polar orthorhombic (Pca21) ZrO2 with Y on 6.25% of the cation sites, Ge on 3.12% of the cation sites and compensating vacancies on 1.56% of the O sites, stress-free, one quasi-random Zr29Y2GeO63 cell, uniform polarization reversal through the tetragonal structure; r2SCAN+rVV10 (remark: not checked against measurements); switching barrier: 31.9 meV per formula unit; energy of the reversed state relative to the start, with the dopants left in place: 26.8 meV per formula unit; spontaneous polarization (half the charge switched along c): 43.7 μC/cm²
polar orthorhombic (Pca21) ZrO2 with Y on 12.5% of the cation sites and compensating vacancies on 3.12% of the O sites, with the dopants filling adjacent cation planes in turn, normal to the polar phase's b axis, stress-free, Zr28Y4O62 cell, uniform polarization reversal through the tetragonal structure; HSE06 on r2SCAN+rVV10 geometries (remark: not checked against measurements; the polar phase is strongly distorted; includes an atom's hop to another site); switching barrier: 13.6 meV per formula unit
polar Pca2₁ ZrO2 containing Gd on 6.25% of cation sites together with compensating O-site vacancies on 1.56% of O sites, fully relaxed, one Zr30Gd2O63 SQS, uniform switching through the tetragonal P4_2/nmc structure; PBEsol (remark: not checked against measurements); switching barrier: 27.9 meV per formula unit; energy of the reversed state relative to the start, with the dopants left in place: 14.2 meV per formula unit; spontaneous polarization (half the charge switched along c): 48.6 μC/cm²
polar orthorhombic (Pca21) ZrO2 with Y on 6.25% of the cation sites and compensating vacancies on 1.56% of the O sites, (111) film at +2% biaxial strain, one quasi-random Zr30Y2O63 cell, uniform polarization reversal with the polar and spacer layers swapping roles; PBEsol (remark: not checked against measurements); switching barrier: 15.1 meV per formula unit; energy of the reversed state relative to the start, with the dopants left in place: 9.6 meV per formula unit; spontaneous polarization (half the charge switched along c): 41.0 μC/cm²
HfO2 in the polar orthorhombic Pca2_1 phase, (101) film, in-plane biaxial strain -2%, best (lowest) unconstrained path found for reversing P in 32 f.u.; HSE06 on r2SCAN+rVV10 geometries (remark: not checked against measurements; the saddle is unconfirmed; its saddle is one of uniform reversal); switching barrier: 16.2 meV per formula unit
polar orthorhombic (Pca21) HfO2 with Sc on 3.12% of the cation sites and Ta on 3.12% of the cation sites, all stresses relaxed to zero, one SQS model Hf30ScTaO64, homogeneous (not domain-wall) switching with polar and spacer layers swapped; r2SCAN+rVV10 (remark: not checked against measurements); switching barrier: 85.9 meV per formula unit; energy of the reversed state relative to the start, with the dopants left in place: -0.2 meV per formula unit; spontaneous polarization (half the charge switched along c): 54.1 μC/cm²
polar orthorhombic (Pca21) Hf0.5Zr0.5O2 with La on 3.12% of the cation sites, Y on 3.12% of the cation sites and compensating vacancies on 1.56% of the O sites, stress-free, one quasi-random Hf15Zr15LaYO63 cell, uniform polarization reversal with oxygen crossing the cation planes, through Pbcm; LDA (remark: not checked against measurements); switching barrier: 140.8 meV per formula unit; energy of the reversed state relative to the start, with the dopants left in place: -2.3 meV per formula unit; spontaneous polarization (half the charge switched along c): 65.7 μC/cm²
polar Pca2₁ phase of Hf0.5Zr0.5O2 with 3.12 cat.% Gd and F on 1.56% of anion sites, fully relaxed, one Zr16Hf15GdO63F SQS, uniform switching through the tetragonal P4_2/nmc structure; r2SCAN (remark: not checked against measurements); switching barrier: 57.9 meV per formula unit; energy of the reversed state relative to the start, with the dopants left in place: 3.9 meV per formula unit; spontaneous polarization (half the charge switched along c): 50.1 μC/cm²
In-doped wurtzite Al0.75Sc0.25N with In on 12.5% of cation sites, stress-free, single Al30Sc12In6N48 special quasirandom structure, collective polarization reversal through the hexagonal-BN-like intermediate; HSE06 on r2SCAN+rVV10 geometries (remark: not checked against measurements); switching barrier: 158.8 meV per formula unit
polar Pca2₁ Hf0.5Zr0.5O2 containing Al on 6.25% of cation sites together with compensating O-site vacancies on 1.56% of O sites, uniform switching through the tetragonal structure, (001) film, ε_biax = -3%, one quasirandom Hf15Zr15Al2O63 cell; HSE06 on r2SCAN+rVV10 geometries (remark: not checked against measurements); switching barrier: 69.0 meV per formula unit
wurtzite AlN with Sc on 41.7% of the cation sites, (0001) film at +2% biaxial strain, one quasi-random Al28Sc20N48 cell, lowest unconstrained path found for polarization reversal in 48 formula units; HSE06 on r2SCAN+rVV10 geometries (remark: not checked against measurements); switching barrier: 32.5 meV per formula unit
polar Pca2₁ phase of HfO2 with 6.25 cat.% V and N on 3.12% of anion sites, fully relaxed, one Hf30V2O62N2 SQS, uniform shift-across (SA) switching path through Pbcm, O passing through the cation planes; HSE06 on r2SCAN+rVV10 geometries (remark: not checked against measurements); switching barrier: 181.1 meV per formula unit